[r2SCAN] PtNi3GeSi3 (space group Pm), +3% uniaxial strain along [100]: density of electronic states g(E) within roughly 0.2 eV on either side of the Fermi level = 0.306 states/eV per atom, strain energy per atom = 5.560 meV per atom, uniaxial stress σ (positive in tension) = 4.092 GPa
[PBEsol] SrTiNi2Bi2 (space group R3m), +1.6% isotropic strain within the (0001) plane (remark: doubtful): density of electronic states g(E) within roughly 0.2 eV on either side of the Fermi level = 0.206 states/eV per atom
[r2SCAN] LuNbS4 (space group I-4m2): density of electronic states g(E) within roughly 0.2 eV on either side of the Fermi level = 0.119 states/eV per atom
[rev-vdW-DF2] MnTe2 (space group P63/mmc): density of electronic states g(E) within roughly 0.2 eV on either side of the Fermi level = 0.808 states/eV per atom, spin polarisation near the Fermi level = -29.61 %, maximum atom-resolved spin moment = 2.803 μB, relative total energy (Pa-3 phase taken as zero) = -1.23 meV per atom; vs experiment: MnTe2 (cubic, Pa-3): ordered moment = 5 μB (for Mn, 4.2 K)